* ordered zinc-blende In0.5Ga0.5As, interstitial Al diffusion, triply positive: HSE06 hybrid DFT hopping barrier within the (0 0 1) plane 1.22 eV
* hexagonal AlLa3MnS7(10-10) [No. 173], a half-occupied layer of Mn termination above S: r2SCAN meta-GGA surface relaxation Δz of the outer Mn atoms (relative to the slab center, outward positive) -0.44 angstrom